3C-CSi, Fe_Si, 3C polytype, charge +1, spin 1/2, about D2d symmetry, nucleus: C with 4 Si at 1.89 Å, 4.74 Å from the atom with the most spin, mean of 8 alike
functional: r2SCAN on HSE06 geometries
remark: the ground state is unsure; may be spin-contaminated; in a test radical the isotropic part was over 25% off the all-electron value
A_iso(¹³C): -1.35 MHz
axial component b of the carbon-13 hyperfine tensor (A∥ = a + 2b): -0.54 MHz